Calculated properties

Crystal  Case  Theory  Remark  Result
clean Co(0001)  surface Co atom (bonded to H and 9 Co; level with the adsorbate-free surface's top heavy atom; one of 2 alike) beside reacted SiHMe3 (split into C3H9Si (on Co) and H (on Co)), coverage 1.19 per nm²  r2SCAN on r2SCAN+rVV10 geometries  other products may be lower  ground-state QTAIM charge of Co 0.07 e; atoms-in-molecules (AIM) charge on Co with the core vacancy present and its charge counted -0.05 e; local spin magnetic moment on Co in the ground state 1.81 Bohr magnetons; local spin magnetic moment on Co in the core-hole state 0.47 Bohr magnetons
clean CoSi2(111) surface with Si–Co–Si trilayer termination  surface Co atom (bonded to 7 Si, and to O of the adsorbate; 0.7 Å below the adsorbate-free surface's top heavy atom) beside intact adsorbed HCHO, coverage 0.91 per nm²  r2SCAN on r2SCAN+rVV10 geometries  -  ground-state QTAIM charge of Co -0.84 e; atoms-in-molecules (AIM) charge on Co with the core vacancy present and its charge counted -0.59 e